Computed values

| compound | space group | method | remark | ΔE_mix vs. Pmm2 Bi2S2BrI and Pmm2 Bi2S2BrCl [meV per atom] |
|---|---|---|---|---|
| Bi4S4Br2ICl | Fmm2 | r2SCAN+D3(BJ) | doubtful: the cell and its end members may not have kept one structure | 6.139 |